Simulation summary

Task: estimate the r²SCAN molecular dynamics result for the recoil ejection of HfF from the surface of initially bare amorphous HfO2, then modified (added HF: 0.8 per nm²) (kick along the outward normal to the group HfF as a whole, which has 5 Hf-O bonds to the surface and whose Hf lies 2.00 Å below the highest atom, 1.19 nm² cell at 0 K, one trajectory after a recoil of 27.29 eV, the departing fragment being the kicked atoms with any ligands that hung on them, less any that have broken away) (remark: a learned potential made the glass).
Answer: force pulling the departing fragment back (at 10.3 fs) 5.05 eV/Å, force pulling the departing fragment back (at 20.8 fs) 7.27 eV/Å, force pulling the departing fragment back (at 31.3 fs) 8.11 eV/Å, force pulling the departing fragment back (at 44.8 fs) 7.94 eV/Å, force pulling the departing fragment back (at 58.3 fs) 4.30 eV/Å and force pulling the departing fragment back (at 73.3 fs) 6.12 eV/Å

Task: estimate the r²SCAN molecular dynamics result for the recoil ejection of WO from the surface of clean W(110) + 1.2 O/nm² (outward-normal kick to the whole WO group incl. shared ligands, 10 W-W and 2 O-W bonds to the surface, W 1.16 Å below the highest atom, 0.85 nm² cell, 0 K, single trajectory at 11.56 eV recoil, departing fragment = kicked atoms plus ligands still attached, minus any that broke away).
Answer: force pulling the departing fragment back (at 16.13 fs) 4.86 eV/Å, force pulling the departing fragment back (at 33.46 fs) 4.06 eV/Å, force pulling the departing fragment back (at 54.46 fs) 4.88 eV/Å, force pulling the departing fragment back (at 78.46 fs) 0.29 eV/Å, force pulling the departing fragment back (at 105.46 fs) 3.76 eV/Å and force pulling the departing fragment back (at 138.46 fs) 3.07 eV/Å

Task: estimate the r²SCAN molecular dynamics result for the recoil ejection of ZnBr from the surface of a-InGaZnO4 with OH (reconstructed), OH → Br at 6.9 nm⁻² (kick along the outward normal to the group ZnBr as a whole with ligands that it shared with its neighbours, which has 2 Zn-O, 1 Zn-Br, 1 Br-In and 1 Br-Zn bonds to the surface and whose Zn lies 1.66 Å below the highest atom, 1.16 nm² cell at 0 K, one trajectory after a recoil of 4.775 eV, the departing fragment being the kicked atoms with any ligands that hung on them, less any that have broken away) (remark: may be off, as the trajectory didn't conserve energy well; a learned potential made the glass).
Answer: force pulling the departing fragment back (at 584.03 fs) -0.26 eV/Å and force pulling the departing fragment back (at 638.02 fs) 1.63 eV/Å